First-principles data

blue gold (In$_2$Au), (110) surface, film 11.6 angstroms in thickness; r²SCAN; ⟨d$_{NN}$⟩ 2.827 Å; height difference between the highest and lowest nuclei in the film 9.640 Å; minimum atomic pair distance r$_{min}$ 2.781 Å
Hf3Zr3N4O6 in Cm, neutral Zr vacancy (site 3 of 3), 32-atom cell; r²SCAN; total spin magnetic moment of the cell 4 Bohr magnetons; largest single-site spin moment (m$_{max}$) 1.090 Bohr magnetons
BiSbSeTe$_2$ in C2/m, monoclinic; PET-OMAD-S+D3(BJ) (machine-learned potential); frequency of the lowest Γ-point optical mode (negative values denote imaginary frequencies) 42.95 cm-1
TaNbAsP in Imm2, (010) surface, 6.9 Å film; PBE; ⟨d$_{NN}$⟩ 2.520 Å; height difference between the highest and lowest nuclei in the film 5.631 Å; minimum atomic pair distance r$_{min}$ 2.486 Å
Li$_4$SiGeO$_6$ in Cm, monoclinic; rigid-ion Morse (force field); compression modulus 71 GPa
β-trisilicon tetranitride, (0001) surface, film 4.4 angstroms in thickness; PBE (remark: doubtful: it includes the strain energy of another functional's geometry); surface energy γ 2.8 J m⁻²; vs measured: Si3N4 (phase not stated): mean surface energy = 1.8 J/m² (clean powder surface)
Ir$_2$Co in P-3m1, trigonal, (0001) surface, film 12.7 angstroms in thickness; PBEsol; surface energy γ 2.2 J m⁻²
NbTa$_2$P$_3$ in P-62m, hexagonal, (10-10) surface, film 14.8 angstroms in thickness; r²SCAN; near-Fermi-level density of states (DOS, window half-width ≈ 0.2 eV) 0.307 states/eV per atom